Crystal & Space group & Functional & Result \\
\hline
tetragonal AlCoMgLa$_2$ & #123 & r²SCAN & free-carrier plasma energy without interband screening 3.43 eV; energy of the lowest-lying plasmon 11.52 eV; LSPR quality factor −ε′/ε″ (λ = 633 nm) 0.42; solar energy absorption of an opaque layer 37 %; daylight transmittance of a 10 nm film 28 %; hyperbolic bandwidth 0.00 eV \\
rhombohedral W$_3$RuK$_2$O$_{12}$ & #166 & r²SCAN & occupation n_2p per O atom 4.9; DOS-weighted average of E − E$_{VBM}$ over occupied O 2p states -4.60 eV \\
ScNi5In7 & Imm2 & r²SCAN & formation energy from the elements -0.18 eV atom⁻¹ \\
rhombohedral La$_8$P$_3$Te$_4$Se & #166 & r2SCAN+rVV10 & reflectance dip wavelength 720 nm; dip reflectivity R$_{dip}$ 10 % \\